Computed values

We ran PBEsol+SOC on a neutral aluminum vacancy defect in MgCu2-type PuAl2 (supercell size: 24 atoms) and found that its calculated HOMO-LUMO gap is 0.000 eV.

When a mercury-for-bismuth substitution in GeBi2Te4 in No. 166 (x_Hg = 25%) is calculated with DFT-LDA, the calculated HOMO-LUMO gap is 0.000 eV.

We ran DFT-LDA on Na substituting for Ca in BaCaGe in Pnma (1 in 8) and found that its calculated HOMO-LUMO gap is 0.000 eV.

When Bi substituting for Te (site 1 of 4) in AuGaTe2 in P1 (1 in 12) is calculated with DFT-LDA, the calculated HOMO-LUMO gap is 0.000 eV.

When an antimony-for-magnesium substitution (5-fold site) in magnesium boronitride in No. 123 (1 out of 24) is calculated with DFT (PBEsol), the calculated HOMO-LUMO gap is 0.000 eV.

We ran N12-SX on an arsenic-for-oxygen substitution (site 1 of 4) in La2TaNbO8 in No. 5 (1 out of 16) and found that its calculated HOMO-LUMO gap is 1.635 eV, its total spin moment m_s of the cell is 1 μ_B and its max. atomic spin moment m_s is 0.380 μ_B.

We ran r2SCAN+D3(BJ) on a neutral yttrium vacancy defect (10-fold site) in Y4CSn2 in No. 139 (supercell size: 35 atoms) and found that its calculated HOMO-LUMO gap is 0.000 eV.

When an arsenic-for-tellurium substitution (next to 3 In) in AgIn5Te8 in No. 111 (1 out of 16) is calculated with DSH, the calculated HOMO-LUMO gap is 0.000 eV, the total spin moment m_s of the cell is 1 μ_B and the max. atomic spin moment m_s is 0.182 μ_B.

We ran HSE06 hybrid DFT on yttrium(II) oxide in No. 166 and found that its calculated HOMO-LUMO gap is 0.033 eV.

We ran HSE06 hybrid DFT on a bismuth-for-mercury substitution in mercuric cyanamide in No. 14 (1 out of 8) and found that its calculated HOMO-LUMO gap is 0.000 eV.

When a lead-for-bismuth substitution in BiTlF6 in No. 148 (1 out of 4) is calculated with DD-RSH-CAM, the calculated HOMO-LUMO gap is 2.864 eV, the total spin moment m_s of the cell is 1 μ_B and the max. atomic spin moment m_s is 0.455 μ_B.

When a selenium-for-molybdenum substitution in beta-moly disilicide (1 out of 9) is calculated with HSE06 hybrid DFT, the calculated HOMO-LUMO gap is 0.000 eV.

We ran HSE06 hybrid DFT on P substituting for Se (site 3 of 3) in Mg3Zn5S5Se3 in Pm (1 in 6) and found that its calculated HOMO-LUMO gap is 0.000 eV.

When Ir3In7 in No. 229 is calculated with AM05, the calculated HOMO-LUMO gap is 0.000 eV.

We ran TM on a neutral Mo-on-Te antisite in W3MoSe6Te2 in Imm2 (24-atom cell) and found that its calculated HOMO-LUMO gap is 0.000 eV.

We ran DFT (PBEsol) on Ag2CdSnS2Se2 in No. 42 (remark: doubtful: the k-points may have missed a band edge, or a crossing of bands) and found that its calculated HOMO-LUMO gap is 0.043 eV.